Within r2SCAN meta-GGA, Mg4TaNbN6 (space group Cm) (+0.8% biaxial strain in the (100) plane) is found to have a theoretical smallest direct gap of 3.337 eV. Within PBEsol0, ZnTe (zinc telluride) (space group P3m1) is found to have a theoretical smallest direct gap of 2.792 eV. As measured, ZnTe (F-43m) has a band gap of 2.26 eV (298 K). Ca3MgO4 (space group Cmmm) (-0.8% uniaxial strain parallel to [001]) was studied in DD-RSH-CAM, where its theoretical smallest direct gap equals 7.381 eV. Na2CuAsS4 (space group I-42m) (keeping the Na2CuSbS4 lattice) was studied in evGW0@r2SCAN, where its theoretical smallest direct gap equals 1.970 eV. Within HSE06 hybrid DFT, ordered Si0.25Ge0.75 (space group R3m) (-1.5% biaxial strain parallel to (0001)) is found to have a theoretical smallest direct gap of 1.393 eV, an energy relative to the unstrained cell of 6.306 meV/atom and a mean in-plane stress, positive in tension of -3.119 GPa. Within M06-SX, ZnGePAs (space group I2_12_12_1) is found to have a theoretical smallest direct gap of 1.831 eV. ordered Ga0.5Al0.5P0.75Sb0.25 (space group R3m) (applied [0001]–[1-100] shear of +2.25%) was studied in GW (G0W0@HSE06), where its theoretical smallest direct gap equals 1.303 eV. Within SOGGA11, K2HgSe2 (space group I4/mmm) is found to have a theoretical smallest direct gap of 2.538 eV. ZnO (space group I4cm) (-4.5% biaxial strain in the (110) plane) was studied in HSE06 hybrid DFT, where its theoretical smallest direct gap equals 2.692 eV. Experimentally, unstrained ZnO (P63mc) has a band gap of 3.2 eV (300 K). Rh2O3(II)-type gallium(III) oxide (+1% uniaxial strain parallel to [001]) was studied in HSE06 hybrid DFT, where its theoretical smallest direct gap equals 4.410 eV, its energy relative to the unstrained cell equals 0.839 meV/atom and its uniaxial stress, positive in tension equals 2.844 GPa. In experiments on unstrained Ga2O3 (β, C2/m), the smallest direct gap is 4.9 eV (ARPES). BaBe2PAs (space group I4mm) was studied in HSE06 hybrid DFT, where its theoretical smallest direct gap equals 0.810 eV. Within HSE06+D3, PtS2Cl2 (space group C2/m) (+2.4% [010] uniaxial strain, lateral dimensions fixed) is found to have a theoretical smallest direct gap of 1.261 eV, an energy relative to the unstrained cell of 4.853 meV/atom and a uniaxial stress, positive in tension of 3.147 GPa.